Simulation summary

1. vacant O site near the boundary between non-crystalline Al2O3 and non-crystalline InGaZnO4, 3.9 Å from interface 2 in a-InGaZnO4, coordinated by 3 Ga and 1 Zn, EF at the a-InGaZnO4 VBM, chemical potential referenced to O2 molecules: HSE (remark: one site in one model; not checked against measurements) formation energy, charge state 0 4.01 eV
2. wurtzite AlN with 33.3% Dy on the cation sublattice, σ = 0, single SQS configuration, Al32Dy16N48: LDA static dielectric constant perpendicular to c at fixed strain 10.60, low-frequency dielectric constant for E ∥ c, clamped cell 13.67
3. iPr-amd adsorbed on Si-terminated CoSi2(111), iPr-amd: N,N'-diisopropylacetamidinate: rev-vdW-DF2 (remark: this method missed its lab check) energy of formation from CH4(g), NH3(g) and H2(g) 5.25 eV
4. isolated neutral Mn–Zr atom pair, lowest-lying state found, measured from the free-atom dissociation limit: scalar-relativistic ωB97M-V (remark: not checked against measurements) interaction energy at a separation of 0.6 Å 924.1 eV, interaction energy at a separation of 0.7 Å 528.2 eV, interaction energy at a separation of 0.8 Å 294.2 eV, interaction energy at a separation of 0.9 Å 167.5 eV, interaction energy at a separation of 1 Å 97.45 eV, interaction energy at a separation of 1.1 Å 57.09 eV
5. amorphous Ta2O5 with 4.7 OH per 100 Å² of surface, reaction C5H13O3Si* + H* → C5H14O3Si at a full inhibitor layer of trimethoxy(propyl)silane (bound by Si(nPr)(OMe)3 + H* → SiC5H13O2* + CH4O; 1.6 per nm²), supercell area of 1.27 nm²: transition-state theory on optB88-vdW//r2SCAN+rVV10 (remark: r2SCAN+rVV10 missed its lab check on layers' densities and losses; a higher saddle may lie on the way; one patch of a glass that a learned potential made; other bonds change too; the loss may only thin the layer; the slab has a lower form) log10 of the net rate per site in s⁻¹ at 150 °C, for this reaction in the absence of competing ones -8.3, log10 of the net rate per site in s⁻¹ at 250 °C, for this reaction in the absence of competing ones -2.7, log10 of the net rate per site in s⁻¹ at 350 °C, for this reaction in the absence of competing ones 0.9, log10 of the net rate per site in s⁻¹ at 450 °C, for this reaction in the absence of competing ones 2.6
6. an isolated pair of neutral Al and Ca atoms, lowest electronic state found, relative to the separate atoms: scalar-relativistic CCSD(T) (remark: not checked against measurements) interaction energy at a separation of 0.5 Å 632.8 eV, interaction energy at a separation of 0.6 Å 372.7 eV, interaction energy at a separation of 0.7 Å 239.8 eV, interaction energy at a separation of 0.8 Å 165.1 eV, interaction energy at a separation of 0.9 Å 116.5 eV, interaction energy at a separation of 1 Å 80.75 eV
7. rutile TiO2 with 2 La for Ti and 1 O vacancy in 16 formula units, lowest arrangement found, stress-free, space group P1: r2SCAN+rVV10 (remark: not checked against measurements; the rutile cell is partly reconstructed; the rutile cell can't hold a distortion that may lower it) calculated band-gap energy 2.56 eV
8. aqueous [SnF(OH)2]⁻, trigonal pyramidal, singlet: B3LYP-D4/C-PCM with 12 explicit outer waters mean bond length ⟨Sn–F⟩ 2.162 Å, average Sn–O distance to the hydroxo ligands 2.119 Å, no. of H-bonds donated to outer H₂O 2, nHB accepted from outer-shell waters 6
9. bixbyite In2O3 (Ia-3), Os on In's site, in its lowest form at each charge: r²SCAN (remark: the supercell may bias an open shell's anisotropy; not checked against measurements) biaxial strain coefficient of the defect formation energy ((001) plane, tensile positive), lowest value over all orientations, charge state +1, Fermi energy at the valence-band edge 32 meV/%, max. slope of formation energy vs. (001) biaxial tensile strain across orientational variants of the defect, q = +1, EF = VBM 59 meV/%, strain sensitivity of the defect formation energy under [110] uniaxial tensile stress, signed minimum over orientations (q = +1, Fermi level at VBM) 2 meV/%, max ∂E_form/∂ε for [110] uniaxial stress, tension positive, maximum taken over orientations, charge state q = +1, εF = VBM 24 meV/%
10. rhodium metal (Fm-3m, no. 225), Ti substituting for Rh at the unstable stacking fault for 1/6[11-2] slip on (111): r²SCAN (remark: not checked against measurements) segregation energy at the site closest to the fault plane (negative = bound) 0.019 eV, ΔE_seg (most favorable site near the fault, negative = segregation favored) -0.137 eV, change in fault energy per 1% of sites, estimated for a dilute random solid solution -5.2 mJ/m²
11. single W atom on freestanding 1H-phase MoTe2 monolayer with two Te vacancies on opposite faces at nearest sites: HSE06+rVV10 on r2SCAN+rVV10 geometries (remark: not checked against measurements; the top is a crossing of two electronic states; leaving the opening costs more) ΔE‡ for passage through the sheet, relative to the landing site 1.01 eV
12. H abstraction from adsorbed cyclo[CCHCHCHCH] giving adsorbed cyclo[CCCHCHCH] and adsorbed H on Ni-terminated δ-Ni2Si(100) (b < a < c setting): optB88-vdW//rev-vdW-DF2 (remark: the same calculation in rev-vdW-DF2 missed its lab check) activation barrier relative to the adsorbed reactant 0.79 eV
13. aqueous half-reaction [MoO(H2O)5]²⁺ + H⁺ + e⁻ ⇌ [Mo(OH)(H2O)5]²⁺: ωB97M-V/SMD//B3LYP-D4 with 12 explicit outer waters (remark: the method's mean absolute error on like measurements is 0.19 V; a structure keeps a stray imaginary mode) E° vs SHE 0.22 V
14. sodium thallide (Cmcm, no. 63), DFT structure at the r2SCAN level, a axis longest and c shortest: r²SCAN mean Fermi velocity vF 8.21 ×10⁵ m/s
15. polar orthorhombic ZrO2 with Ge substituting for 6.25% of the cations, (001) film, biaxial strain ε = +2%, one Zr30Ge2O64 quasirandom cell, lowest-lying unconstrained +P to −P path found, 32 f.u.: LDA (remark: not checked against measurements; the path passes a structure below both polar states; its saddle is one of uniform reversal) ferroelectric switching barrier 1.9 meV per formula unit
16. an isolated pair of neutral As and I atoms, lowest electronic state found, relative to the separate atoms: scalar-relativistic LDA (remark: not checked against measurements) interaction energy at a separation of 1.3 Å 57.72 eV, interaction energy at a separation of 1.4 Å 38.08 eV, interaction energy at a separation of 1.5 Å 24.51 eV, interaction energy at a separation of 1.6 Å 15.11 eV, interaction energy at a separation of 1.8 Å 4.230 eV, interaction energy at a separation of 2 Å -0.683 eV
17. a-InGaZnO (In:Ga:Zn = 1:3:6), O atom (bonded to 2 In and 1 Zn; 3.52 Å from the defect) at interstitial H (charge -1; as H on metal; nearest metals Ga at 1.6 Å, Zn at 2.1 Å, In at 2.7 Å, Zn at 3.2 Å and Ga at 3.3 Å): HSE06 on r2SCAN geometries (remark: such values missed their lab check; a learned potential made the glass; usually not the lowest form at this charge; includes a lasting rearrangement of the glass) C_Q (e²qQ/h) of ¹⁷O 5.47 MHz
18. N-site-doped GaN (P63mc, [Ge]/([Ge]+[N]) = 2.78%, N_Ge = 1.2×10²¹ cm⁻³), periodic charge-neutral doping, pristine r2SCAN lattice constants, SOC not included: TASK on r2SCAN geometries (remark: not checked against measurements; the valence band edge is ill-defined) calculated mean energy of the majority-spin Ge p level in the gap (above the valence band edge) 0.75 eV, calculated bottom of the majority-spin Ge p level in the gap (above the valence band edge) 0.31 eV, calculated top of the majority-spin Ge p level in the gap (above the valence band edge) 1.13 eV, majority-spin Ge p gap-state occupancy 100 %, share on Ge of the majority-spin Ge p level in the gap 30 %
19. clean W(110), reaction HfCpCl3 → C5H4Cl3Hf* + H* (by C-H scission; HfCpCl3 = trichloro(cyclopentadienyl)hafnium) at a full inhibitor layer of acetylacetone (enol) (bound by Hacac → C5H7O2* + ½ H2; 2.7 per nm²), supercell area of 1.48 nm²: r2SCAN+rVV10 q_Bader of the reacting W atom at the transition state 0.34 e, q_Bader of the reacting C atom at the transition state -0.29 e, q_Bader of the reacting H atom at the transition state -0.13 e
20. Al2Ca (Fd-3m, no. 227), Al_Ca–V_Ca defect complex: r2SCAN + transition-state theory with r2SCAN vibrations (remark: this method missed its lab check on diffusion in compounds) base-10 logarithm of the defect diffusivity in cm²/s at 300 °C -12.6
21. gas-phase reaction CH3CH2OH + cyclo[OSiH2OSiH2OSiH2] → CH3CH2OSiH2OSiH2OSiH2OH, second reactant: a molecular model of a siloxane ring of three Si; surface modeled: silica: transition-state theory with Eckart tunneling on ωB97M-V//ωB97X-D3(BJ) (remark: not checked against measurements) log10 per-collision reaction probability (HPL, 100 °C) -16.7, log10 per-collision reaction probability (HPL, 200 °C) -14.3, log10 per-collision reaction probability (HPL, 300 °C) -12.7, log10 per-collision reaction probability (HPL, 400 °C) -11.6
22. appearance of F⁺ from gaseous IrHF under electron impact (co-products: IrH + 2 e⁻): B2GP-PLYP-D3(BJ)//ωB97X-D3(BJ) (remark: not checked against measurements; a ground state's spin is unsure) 0 K thermochemical limit for the reaction 21.23 eV
23. diamond cubic Si (Fd-3m), Gd on Si's site: DD-RSH-CAM (remark: not converged with the cell's size; a charge may not be stable; this method missed its lab check on levels) ZPL for capture of a valence-band hole (initial charge state -1) 0.60 eV
24. niobium trialuminide (I4/mmm, no. 139), off-stoichiometric, +0.2 at.% Nb, Strukturbericht D0_22: PBEsol + transition-state theory with r2SCAN vibrations (remark: the same calculation in r2SCAN missed its lab check on diffusion in compounds; leaves out a mechanism that could be faster; a lower path may exist) Ea of Al net-transport diffusivity (not tracer) at 300 °C, ∥ c 2.76 eV, base-10 logarithm of the net-transport diffusion coefficient of aluminum along [001], as distinct from its tracer value, in cm²/s at 100 °C -38.8, base-10 logarithm of the net-transport diffusion coefficient of aluminum along [001], as distinct from its tracer value, in cm²/s at 300 °C -25.8, base-10 logarithm of the net-transport diffusion coefficient of aluminum along [001], as distinct from its tracer value, in cm²/s at 400 °C -22.2
25. bare C54-TiSi2(001), reaction BuPO3H2 → O2P(OH)Bu* + H* (by O-H scission; BuPO3H2 = butylphosphonic acid), 1.57 nm² cell: optB88-vdW//r2SCAN+rVV10 (remark: r2SCAN+rVV10 missed its lab check on barriers; the slab has a lower form) activation energy Ea referenced to the adsorbed state 0.53 eV, transition-state level, with the zero of energy at the separated reactants -1.90 eV
26. non-crystalline Si3N4 with 4.3 surface NH2 and 4.3 surface NH per square nanometer, reaction [C2H3O2]* + WF6 → F* + [C2H3O2]WF5 at a full inhibitor layer of acetic acid (bound by AcOH + NH2* → C2H3O2* + NH3; 4.3 per nm²), supercell area of 1.16 nm²: optB88-vdW//r2SCAN+rVV10 (remark: not checked against measurements; its edge-sharing tetrahedra may be unusually reactive; one patch of a glass that a learned potential made; the slab has a lower form) overall reaction energy, separated reactants to separated products 0.17 eV
27. N on O's site in amorphous In-Ga-Zn oxide (In:Ga:Zn = 2:1:1), at an O site originally bonded to Ga at 1.87 Å, In at 2.10 Å, In at 2.25 Å, Fermi level at the conduction band minimum, against ½N2 and ½O2: r²SCAN (remark: a learned potential made the glass; not checked against measurements, and a related check on crystals missed; one site in one model) formation energy of the defect in the +1 charge state 4.96 eV, formation energy of the defect in the -1 charge state 4.03 eV
28. a-InGaZnO (In:Ga:Zn = 3:1:1), O atom (bonded to 3 In; 3.78 Å from the defect) at an O vacancy holding one H (charge -1; as H on metal; the missing O was bonded to 3 In; nearest metals In at 1.8 Å, In at 2.0 Å, In at 2.5 Å, Zn at 2.6 Å and In at 3.6 Å): HSE06 on r2SCAN geometries (remark: such values missed their lab check; a learned potential made the glass; metals trap two of the electrons, and in HSE06 such forms are almost never as stable as charge +1) C_Q (e²qQ/h) of ¹⁷O 4.83 MHz
29. amorphous In-Ga-Zn oxide (In:Ga:Zn = 4:2:3), O atom (neighbours Zn at 1.89 Å (which has 4 O), Zn at 1.96 Å (4 O), In at 2.05 Å (4 O), In at 2.62 Å (6 O); 1.84 Å from the defect) at an O vacancy (charge +2; the missing O was bonded to 2 In, 1 Ga and 1 Zn; nearest metals Zn at 2.0 Å, In at 2.2 Å, Ga at 2.3 Å, In at 2.6 Å and Zn at 3.1 Å): LAK ΔSCF on r2SCAN geometries (remark: not checked against measurements; a learned potential made the glass; without the cell's charged background, about 0.2 eV higher per unit of positive charge) ΔBE(O 1s) relative to the O mean in the defect-free film 0.57 eV
30. perovskite compound LaAlO3, (001)-oriented film under -3% biaxial strain, space group I4/mcm: GGA-PBEsol (remark: not checked against measurements) minimum Γ-point optical phonon wavenumber (20-atom cell, without LO/TO splitting) 94 1/cm, highest Γ-point optical phonon frequency (20-atom cell, without LO-TO splitting) 796 1/cm
31. a-InGaZnO (In:Ga:Zn = 2:1:2), Zn atom (with a share of the trapped electrons; neighbours O at 1.94, 1.99 and 2.03 Å; nearest metal In at 2.56 Å; 1.8 Å from the defect) at an O vacancy (charge 0; the missing O was bonded to 2 In and 2 Zn; nearest metals Zn at 1.8 Å, In at 1.9 Å, Zn at 2.2 Å, In at 2.5 Å and In at 2.9 Å): r²SCAN (remark: not checked against measurements; a learned potential made the glass; it may ionize in a larger cell; with the core hole its sign may differ) initial-state Zn 1s core-level binding energy shift relative to the Zn average in the defect-free film 0.80 eV, defect-induced initial-state shift in the Zn 1s binding energy of the same atom 0.77 eV
32. neutral complex [Ti(C4H6NO4)(OH)3(H2O)] in water, distorted octahedral, singlet, ligand bound by 1 amine N and 1 carboxyl O, protonated at carboxyl O; ligand, in any protonation state: L-aspartate: ωB97M-V/SMD//B3LYP-D4 with no outer waters E_HOMO -10.288 eV, LUMO level (possibly a diffuse orbital) 0.575 eV, continuum-model energy of solvation -201.9 kJ mol⁻¹, molecular electric dipole moment 17.52 D